First-principles data

1. MgB₂O₄ in C2/c, No. 15: r2SCAN meta-GGA magnetization M 0.00 μ_B/atom
2. ordered Cd₀.₈Zn₀.₂S in R3m, No. 160: r2SCAN meta-GGA magnetization M 0.00 μ_B/atom
3. SrCu2F6 in C2/c: r²SCAN+rVV10 magnetization M 0.00 μ_B/atom
4. half-Heusler TiPtSb: r²SCAN+rVV10 magnetization M 0.33 μ_B/atom
5. Co2V2O7 in C2/c: r²SCAN+U magnetization M 0.00 μ_B/atom
6. SrCe₅Ni₃ in R-3m, No. 166: r2SCAN meta-GGA magnetization M 0.00 μ_B/atom
7. Co₂TaO₆ in P4₂/mnm, No. 136: r2SCAN meta-GGA magnetization M 0.11 μ_B/atom
8. ScGaSb₂ in P-6m2, No. 187: r²SCAN+rVV10 magnetization M 0.00 μ_B/atom
9. PtGe3 in Cmce: r2SCAN meta-GGA magnetization M 0.00 μ_B/atom
10. RbPO₃ in R3m, No. 160: r2SCAN meta-GGA magnetization M 0.00 μ_B/atom
11. MgBe₃O₄ in P1, No. 1: HSE06 hybrid DFT magnetization M 0.00 μ_B/atom
12. Sr3Nb2CS4 in P21/c: r2SCAN meta-GGA magnetization M 0.00 μ_B/atom
13. Rb₂ThIrO₆ in R3, No. 146: r2SCAN meta-GGA (remark: the magnetic order is undecided) magnetization M 0.00 μ_B/atom
14. Cu₃AsP in P4₂/nmc, No. 137: r²SCAN+rVV10 magnetization M 0.00 μ_B/atom
15. YPtIn in Pnma, No. 62: r2SCAN meta-GGA magnetization M 0.00 μ_B/atom
16. MnTa₇Nb₈S₈ in P4mm, No. 99: r²SCAN+rVV10 (remark: the magnetic order is undecided) magnetization M 0.13 μ_B/atom
17. MgFeO2 in Fddd: r²SCAN+U magnetization M 0.00 μ_B/atom
18. SnTaO₄ in I-42m, No. 121: r²SCAN+rVV10 magnetization M 0.00 μ_B/atom
19. Sr₅GeAs₂ in I4/mmm, No. 139: r2SCAN meta-GGA (remark: the magnetic order is undecided) magnetization M 0.06 μ_B/atom
20. LaCu₃FeTc₃O₁₂ in R-3, No. 148: r²SCAN+U magnetization M 0.05 μ_B/atom
21. Mn₂CuBe₇Al₂ in R-3m, No. 166: r2SCAN meta-GGA magnetization M 0.00 μ_B/atom
22. NbMnSb in F-43m, No. 216: r2SCAN meta-GGA magnetization M 0.33 μ_B/atom
23. ZrTaN₃ in R-3, No. 148: r2SCAN meta-GGA magnetization M 0.00 μ_B/atom
24. Ni2Ga2O5 in P21/m: r²SCAN+U magnetization M 0.00 μ_B/atom